{"formula": "Cs2MoOF5", "sg": "I4mm", "xc": "BEEF-vdW", "net moment [μB/atom]": 0.11}
{"formula": "AuNiO₂", "sg": "R3̄m", "xc": "WC", "net moment [μB/atom]": 0.23}
{"formula": "Cr6PdPtN2", "sg": "Fm-3m", "case": "+6.75% shear strain between [001] and [110]", "xc": "GGA-PBEsol", "remark": "doubtful: two programs disagree under PBEsol", "net moment [μB/atom]": 0.15}
{"formula": "AlNi₃Pt₄", "sg": "I4/mmm", "xc": "r2SCAN meta-GGA", "net moment [μB/atom]": 0.44}
{"formula": "MnTiF₆", "sg": "Fm3̄m", "case": "-1% uniaxial strain along [111]", "xc": "DD-RSH-CAM", "net moment [μB/atom]": 0.62}
{"formula": "SrRuIrO6", "sg": "P312", "xc": "optB88-vdW", "net moment [μB/atom]": 0.11}
{"formula": "CdMnTe₂", "sg": "Pmm2", "case": "on the lattice of CdZnTe2", "xc": "DFT-LDA", "net moment [μB/atom]": 1.24}
{"formula": "Ru3Ga", "sg": "Fm-3m", "xc": "DFT-LDA", "net moment [μB/atom]": 0.25}